Computed values

DFT (r2SCAN) predicts that the (010) facet of ZrMnGe (Pnma, orthorhombic) (3.7 Å film) (remark: doubtful: it includes the strain energy of another functional's geometry) has a surface energy of 1.79 J/m².

HISS predicts that the (101) facet of Nb2Rh (I4/mcm, tetragonal) (6.0 Å film) (remark: doubtful: it includes the strain energy of another functional's geometry) has a surface energy of 2.64 J/m².

PET-OMat-S (machine-learned potential) gives the (110) facet of Cs2NaTiBr6 (Fm-3m, cubic) (11.5 Å film) a surface energy of 0.13 J/m².

DFT (PBEsol) gives the (100) facet of YAu2Ga2 (P4/nmm, tetragonal) (10.6 Å film) a work function Φ of 4.41 eV.

hybrid DFT (HSE06) gives a (010)-oriented film of FeCo2B (about 10 Å thick, with Pd for the outermost Co) a theoretical E_g of 0.00 eV.

DFT (r2SCAN) predicts that the (001) facet of Ti3Nb2C2N3 (I4/mmm, tetragonal) (10.8 Å film) has a surface energy of 1.99 J/m².

r²SCAN+D3(BJ) gives NbOCl2Br (C2) a theoretical max. energy gap near E_F of 2.636 eV and a theoretical gap between the highest occupied and lowest unoccupied levels of 2.636 eV.

DFT (r2SCAN) predicts that a neutral W vacancy in Ta4WRu3 (I4/mmm, tetragonal) (32-atom cell) has an average outward movement of the atoms coordinating the defect site of -0.066 angstrom and a largest host-atom relaxation distance of 0.072 angstrom.